{"compound": "CaLaAgSe3", "space_group": "Cmcm", "method": "DFT-r2SCAN", "lattice constant a [Å]": 4.186, "lattice constant b [Å]": 13.59, "lattice constant c [Å]": 11.22}
{"compound": "orthorhombic CdBaS2", "space_group": "Pnma, No. 62", "system": "zinc atom occupying a cadmium lattice site, 1 in 8", "method": "DFT-PBEsol", "lattice constant a [Å]": 7.180, "lattice constant b [Å]": 4.133, "lattice constant c [Å]": 13.83, "mean distance from the doped site to its 5 nearest neighbours [Å]": 2.656, "change in volume per atom [%]": -0.116}
{"compound": "tetragonal GaCuMg2Se4", "space_group": "I-42m, No. 121", "system": "sulfur atom occupying a selenium lattice site, 1 in 20", "method": "DFT-HSE06", "lattice constant a [Å]": 5.795, "lattice constant c [Å]": 11.48, "mean distance from the doped site to its 4 nearest neighbours [Å]": 2.400, "change in volume per atom [%]": -0.768}
{"compound": "orthorhombic WBa2O5", "space_group": "Pnma, No. 62", "system": "calcium atom occupying a tungsten lattice site, 1 in 4", "method": "DFT-r2SCAN", "lattice constant a [Å]": 7.577, "lattice constant b [Å]": 5.761, "lattice constant c [Å]": 11.63, "change in volume per atom [%]": 3.359}
{"compound": "tetragonal ZnPdF4", "space_group": "I-4, No. 82", "system": "bromine atom occupying a fluorine lattice site, 1 in 16", "method": "DFT-PBEsol", "remark": "doubtful", "lattice constant a [Å]": 6.398, "lattice constant c [Å]": 4.882}
{"compound": "orthorhombic W2V2CN3", "space_group": "Fmm2, No. 42", "method": "DFT-r2SCAN", "lattice constant a [Å]": 5.486, "lattice constant b [Å]": 5.655, "lattice constant c [Å]": 9.744}
{"compound": "Ti3CrC4", "space_group": "R-3m", "system": "Ta substituting for Ti (site 2 of 2), 1 in 12", "method": "DFT-PBEsol", "lattice constant a [Å]": 3.005, "lattice constant c [Å]": 29.17, "mean distance from the doped site to its 6 nearest neighbours [Å]": 2.158, "change in volume per atom [%]": 0.926}
{"compound": "hexagonal RhIr6Mo", "space_group": "P-6m2, No. 187", "method": "DFT-r2SCAN", "lattice constant a [Å]": 5.486, "lattice constant c [Å]": 4.379}
{"compound": "monoclinic Cd2CaCs2O4", "space_group": "C2/m, No. 12", "system": "nitrogen atom occupying an oxygen lattice site (6-fold site), 1 in 12", "method": "DFT-r2SCAN", "lattice constant a [Å]": 13.70, "lattice constant b [Å]": 3.794, "lattice constant c [Å]": 9.455, "mean distance from the doped site to its nearest neighbour [Å]": 2.113, "change in volume per atom [%]": 0.842}
{"compound": "trigonal CrLiCs2Br6", "space_group": "P-3m1, No. 164", "method": "DFT-r2SCAN", "lattice constant a [Å]": 7.578, "lattice constant c [Å]": 6.404, "density [g/cm³]": 4.192, "mean distance to the nearest neighbour [Å]": 2.798, "shortest distance between two atoms [Å]": 2.529}
{"compound": "Ti2N", "space_group": "P-31m", "method": "DFT-r2SCAN", "lattice constant a [Å]": 5.160, "lattice constant c [Å]": 4.752, "density [g/cm³]": 4.989, "mean distance to the nearest neighbour [Å]": 2.085, "shortest distance between two atoms [Å]": 2.084, "measured": "Ti2N (P42/mnm): density = 4.91 g/cm³ (X-ray density)"}
{"compound": "orthorhombic SnIn8Ca2", "space_group": "Cmmm, No. 65", "system": "strontium atom occupying a calcium lattice site, 1 in 6", "method": "DFT-r2SCAN", "lattice constant a [Å]": 6.650, "lattice constant b [Å]": 6.667, "lattice constant c [Å]": 13.61, "mean distance from the doped site to its 12 nearest neighbours [Å]": 3.383, "change in volume per atom [%]": 1.168}